Computed values

| crystal | case | theory | remark | result |
|---|---|---|---|---|
| 1L-MoS2 after adsorption of 2.9 O/nm² | reaction O(g) → O(surface), A = 1.40 nm² per surface cell | RPBE//r²SCAN+rVV10 | not checked against measurements; this coverage is unstable against its neighbours, or a lower structure was missed | average reaction energy from zero to this coverage -3.13 eV |
| α-quartz SiO2(0001) surface bearing 9.7 geminal silanols per nm², with 0.7 OH per nm² then replaced by F | reaction OH(surface) + HF(g) → F(surface) + H2O(g), A = 1.44 nm² per surface cell | rev-vdW-DF2//r²SCAN+rVV10 | not checked against measurements | average reaction energy from zero to this coverage -0.07 eV |
| H-terminated Si(100)-(2×1), one H per dimer atom, after substituting F for 1.7 H per nm² | reaction H(surface) + HF(g) → F(surface) + H2(g), A = 1.18 nm² per surface cell | r²SCAN+rVV10 | this method missed its lab check on metals | average reaction energy from zero to this coverage -1.02 eV; mean energy of reaction for raising the coverage from 0.8 per nm² to this value -1.02 eV |
| initially bare Si0.5Ge0.5(100), with buckled dimers (p(2×2)), after adsorbing 6.5 F per nm² | reaction F(g) → F(surface), 1.23 nm² cell | HSE06//r²SCAN+rVV10 | r2SCAN+rVV10 missed its lab check on metals; a rebuilt layer, which a real surface needn't reach; one random arrangement of the alloy | average reaction energy from zero to this coverage -5.16 eV |
| H-covered Mo(110) at a coverage of 7.2 H atoms/nm², starting from the clean surface | reaction 1/2 H2(g) → H(surface), A = 0.84 nm² per surface cell | r²SCAN+rVV10 | this method missed its lab check | average reaction energy from zero to this coverage -0.84 eV; mean energy of reaction for raising the coverage from 4.8 per nm² to this value -0.86 eV |
| N-covered Cu(111) at a coverage of 18.2 N atoms/nm², starting from the clean surface | reaction N(g) → N(surface), A = 0.66 nm² per surface cell | rev-vdW-DF2//r²SCAN+rVV10 | r2SCAN+rVV10 missed its lab check; a rebuilt layer, which a real surface needn't reach | average reaction energy from zero to this coverage -3.99 eV |
| initially clean Ge(100)-p(2×2) with buckled dimers after adsorption of 4.7 Cl atoms per nm² | reaction 1/2 Cl2(g) → Cl(surface), A = 1.28 nm² per surface cell | HSE06//r²SCAN+rVV10 | r2SCAN+rVV10 missed its lab check on metals | average reaction energy from zero to this coverage -2.06 eV; mean energy of reaction for raising the coverage from 3.1 per nm² to this value -2.02 eV |
| initially clean bixbyite Y2O3(111) with 3.1 O atoms per nm² each replaced by 2 Cl | reaction O(surface) + Cl2(g) → 2 Cl(surface) + 1/2 O2(g), A = 1.94 nm² per surface cell | HSE06//r²SCAN+rVV10 | not checked against measurements; a rebuilt layer, which a real surface needn't reach | average reaction energy from zero to this coverage -2.24 eV |